Task: estimate the B3LYP-D4/C-PCM with 12 explicit outer waters result for aqueous-phase [AsO(C<sub>6</sub>H<sub>4</sub>O<sub>2</sub>)]− (trigonal pyramidal, singlet, ligand bound by 2 phenolic O; ligand, in any protonation state: catecholate).
Answer: mean bond length from As to the ligand's phenolic O 1.913 Å, mean bond length from As to oxo 1.705 Å, number of hydrogen bonds donated to the outer waters 0.00 and number of hydrogen bonds accepted from the outer waters 5